{"formula": "Ag2Hg2GeO5", "sg": "P2/c, no. 13", "xc": "r2SCAN+rVV10", "volumetric mass density [g/cm³]": 8.24, "ΔE vs. competing phases [meV/atom]": 58, "E_coh per atom [eV/atom]": 3.36}
{"formula": "SrRu2O4 (strontium ruthenium oxide)", "sg": "P2_1/m, no. 11", "xc": "r2SCAN", "volumetric mass density [g/cm³]": 6.53, "ΔE vs. competing phases [meV/atom]": 134, "E_coh per atom [eV/atom]": 5.27}
{"formula": "B4AsP3", "sg": "P-43m, no. 215", "xc": "derived from diffusion Monte Carlo on cohesion (with LDA's fixed nodes) and from the RPA on formation and cohesion (on r2SCAN's orbitals)", "RPA underestimation of the cohesive energy [eV/atom]": 0.24}
{"formula": "Mn2O(PO4)", "sg": "C2/c, no. 15", "case": "(021) facet", "xc": "r2SCAN", "surface energy per unit area [J/m2]": 0.89}
{"formula": "Hf2Nb2Mn6GaAl (01-12) surface", "sg": "P-3m1, no. 164", "xc": "r2SCAN", "work function φ [eV]": 3.81}
{"formula": "Mg3O2(SeO3)", "sg": "P-1, no. 2", "xc": "r2SCAN+rVV10", "atomic volume [Å³ per atom]": 10.4}
{"formula": "FeSi (iron silicide)", "sg": "P2_1/c, no. 14", "case": "(102) facet", "xc": "r2SCAN", "work function φ [eV]": 4.99}
{"formula": "ScFe2Al4 intermetallic", "sg": "I4/mmm, no. 139", "xc": "revTPSS", "atomic volume [Å³ per atom]": 14.4}
{"formula": "FeRuO4 (iron ruthenium oxide)", "sg": "I4_1md, no. 109", "xc": "r2SCAN+U", "magnetic moment per atom [Bohr magnetons per atom]": 0.00}
{"formula": "MgCo3Zn2 intermetallic", "sg": "P4/mmm, no. 123", "xc": "r2SCAN", "atomic volume [Å³ per atom]": 13.3}
{"formula": "Na2Mn(SO4)2", "sg": "C2/c, no. 15", "xc": "a test of r2SCAN+U's magnetic order (no splitting calculated)", "HSE06 mean altermagnetic band splitting [eV]": 0.000}
{"formula": "GeSbSe4", "sg": "Pm, no. 6", "xc": "r2SCAN+rVV10", "volumetric mass density [g/cm³]": 5.11, "ΔE vs. competing phases [meV/atom]": 75, "E_coh per atom [eV/atom]": 3.14, "N(EF) [per eV per atom]": 0.03}